First-principles data

Formula; Symmetry; System; Theory; Theoretical energy band gap [eV]
ScSnP2; R-3m; -; r2SCAN meta-GGA; 0.00
ordered FeSe1.5S0.5; P21; -; HSE06 hybrid DFT; 1.57
PO2F; Pna21; -; HSE06 hybrid DFT; 7.68
SnSbSeSF; C2/m; start: r²SCAN; GW (G₀W₀@r2SCAN); 1.42